DFT results

- orthorhombic Li3ClI2 [Imm2, no. 44], neutral I vacancy, 30-atom supercell, elemental reference states: PBEsol formation energy 3.74 eV
- Co3Ag2Al3 [C2], neutral Al-on-Ag antisite (next to 2 Ag, 6 Al and 4 Co), 32-atom cell, from the pure elements: PET-OMat-S (machine-learned potential) formation energy -0.67 eV
- rhombohedral HfCr2CaO6 [R3, no. 146], neutral Cr vacancy (site 2 of 2), 40-atom supercell, elemental reference states: r²SCAN+rVV10 (remark: doubtful: it includes the strain energy of another functional's geometry) formation energy 5.90 eV
- rhombohedral NbCu3Se3Te [R3m, no. 160], neutral Se vacancy, 32-atom supercell, elemental reference states: r2SCAN formation energy 4.09 eV
- orthorhombic ordered Si0.5Ge0.375Sn0.125 [Cmm2, no. 35], neutral Si vacancy (next to 2 Ge and 2 Si), 32-atom supercell, elemental reference states: BEEF-vdW (remark: doubtful: it includes the strain energy of another functional's geometry) formation energy 2.05 eV
- Ti2Pt2SSe7 [P3m1], neutral S-on-Se antisite (site 4 of 7), 36-atom cell, from the pure elements: r²SCAN+SOC (remark: doubtful: it includes the strain energy of another functional's geometry) formation energy -0.11 eV
- monoclinic Zn8Ag4La [C2/m, no. 12], neutral Ag vacancy (site 1 of 2), 26-atom supercell, elemental reference states: PBEsol formation energy 0.86 eV
- In3BiTe6, neutral In vacancy (5-fold site) in a sheet, 40-atom supercell, elemental reference states: HSE06 (remark: doubtful: it includes the strain energy of another functional's geometry) formation energy 0.85 eV
- Mg3Pb4S3Se4 [R3m], neutral Pb-on-Mg antisite (site 3 of 3), 42-atom cell, from the pure elements: LDA (remark: doubtful: it includes the strain energy of another functional's geometry) formation energy 1.27 eV
- tetragonal BiMgK [P4/nmm, no. 129], neutral Mg vacancy, 24-atom supercell, elemental reference states: MACE-MPA-0 (machine-learned potential) formation energy 1.72 eV
- monoclinic ordered In0.25Al0.75BAs2 [Cm, no. 8], neutral As vacancy (site 1 of 8), 48-atom supercell, elemental reference states: LDA (remark: doubtful: it includes the strain energy of another functional's geometry) formation energy 1.44 eV
- orthorhombic Ga5In2P2As5 [Imm2, no. 44], neutral P-on-In antisite (next to 4 As), 28-atom supercell, elemental reference states: r²SCAN+SOC (remark: doubtful: it includes the strain energy of another functional's geometry) formation energy 2.42 eV
- orthorhombic HgCuSI [Pna21, no. 33], neutral Cu-on-S antisite, 32-atom supercell, elemental reference states: LDA (remark: doubtful: it includes the strain energy of another functional's geometry) formation energy 2.30 eV
- rhombohedral Al2Cu3Ni3 [R3m, no. 160], neutral Al vacancy (8-fold site), 32-atom supercell, elemental reference states: HSE06 (remark: doubtful: it includes the strain energy of another functional's geometry) formation energy 2.46 eV
- tetragonal Bi2AuY [P4/mmm, no. 123], neutral Y-on-Bi antisite, 32-atom supercell, elemental reference states: r2SCAN formation energy -1.99 eV
- RaCoTeO6 [P312], neutral Ra interstitial, 27-atom cell, from the pure elements: mBEEF (remark: doubtful: it includes the strain energy of another functional's geometry) formation energy -3.28 eV